First-principles data

PBEsol ΔSCF on r2SCAN+rVV10 geometries run on hydroxylated anatase TiO₂ (001) facet with 4.7 singly coordinated OH groups per nm², Ti atom (in C9H21O6Ti; bonded to 3 O, and to 2 O of the surface) of the adsorbed product of the step O-Ti(OiPr)3* + O3 → O-Ti(OiPr)2(OCMe2-OOOH)* (earlier: Ti(OiPr)4 binds at O-H and loses OiPr as iPrOH), at a coverage of 0.78/nm² (remark: its lab check passed, but had no case like this; the real surface's full reconstruction is left out; the product may have lower forms; less sure for a transition metal in a compound) finished: core-level Ti 2p3/2 binding-energy shift (relative to the substrate's own line) = -0.77 eV
HSE06 on r2SCAN geometries run on amorphous InGaZnO₄, In atom (neighbours O at 2.03, 2.13, 2.15, 2.15 and 2.17 Å; nearest metal Ga at 2.93 Å; 2.33 Å from the defect) at an O vacancy (charge +1; the missing O was bonded to 3 In and 1 Ga; nearest metals In at 2.1 Å, In at 2.2 Å, In at 2.3 Å, Ga at 2.3 Å and Ga at 3.3 Å) (remark: not checked against measurements; a learned potential made the glass; it may ionize in a larger cell; this method's Ga and In couplings were 30 to 70% too small in two measured radicals; the isotropic part lacks core polarization; this form is never the stable one in HSE06) finished: isotropic ¹¹⁵In hyperfine coupling = 256 MHz, principal ¹¹⁵In hyperfine value (smallest in size) = 247 MHz, principal ¹¹⁵In hyperfine value (middle in size) = 248 MHz, principal ¹¹⁵In hyperfine value (largest in size) = 272 MHz